First-principles data

Compound, Space group, System, Theory, Result
Zr3Ti6CN2, C2/m, +2.4% biaxial strain in the (001) plane, PET-MAD-S 1.6 (machine-learned potential), volume 15.8 Å³/atom
ordered In0.25Al0.75P, Amm2, at 6 GPa, DFT (PBEsol), computed smallest direct gap 1.255 eV
Ba3GeO5, P-43m, -, hybrid DFT (HSE06), lowest optical phonon at the zone centre (negative if imaginary) 59.96 cm⁻¹
Mg3BeP2O, P4/mmm, -, hybrid DFT (HSE06), density 2.221 g/cm³; mean distance to the nearest neighbour 2.040 Å; lattice constant a 3.671 Å; lattice constant c 8.871 Å; mean distance from the P site to its first shell of neighbours 1.955 Å